DFT results

| compound | space group | method | remark | magnetization M [Bohr magnetons per atom] |
|---|---|---|---|---|
| Cs2(SH)(SeH) | Pm | r2SCAN+rVV10 | - | 0.00 |
| Cu23BiAgAs7S32 | Cm, #8 | r2SCANh | - | 0.00 |
| Ca2ZnGe2O7 | P-421m | r2SCAN | - | 0.00 |
| AlPtBa | P4/nmm, #129 | r2SCAN | - | 0.00 |
| ScIn7Ge7O24(CO4) | P1 | r2SCAN | - | 0.00 |
| ReW4 | I4/m, #87 | r2SCAN | - | 0.00 |
| Ni4EuNd | F-43m, #216 | r2SCAN | 4f moments left out | 1.11 |
| Nb2RaO3 | I4/mmm, #139 | r2SCAN | - | 0.00 |
| ZnIrBa | P4/nmm, #129 | r2SCAN | - | 0.00 |
| Fe2Mg5Ca8Si16O48 | C2, #5 | r2SCAN+U | - | 0.00 |
| NbAu2AgTe4 | P-42m, #111 | r2SCAN+rVV10 | - | 0.00 |
| K2CuGaAs2 | Ibam | r2SCAN+rVV10 | - | 0.00 |